Si-I, F_i–Au_Si pair, charge +1, spin 1/2, about Cs symmetry, nucleus: Si with 4 Si at 2.34 to 2.36 Å, 5.79 Å from the atom with the most spin by DD-PBE0 on HSE06 geometries (remark: the isotropic part lacks core polarization) -> ²⁹Si a_iso -12.6 MHz, anisotropic ²⁹Si hyperfine constant b (A∥ = a + 2b) -2.03 MHz